Computed values

Crystal  System  Method  Average bond length for the stretching mode [Å]
α-cristobalite SiO2(101) slab bearing 4.9 single silanols (≡Si-OH) per square nanometer of surface  band of the O-H stretch of weakly hydrogen-bonded OH bonded to Si (the higher in wavenumber of 2 such; one mode per cell) at the reacting site before the step O-HfI3* + H2S → O-HfI2(SH)* + HI (earlier: HfI4 binds at O-H and loses I as HI), computational cell 1.6 nm² in area  PBEsol  0.977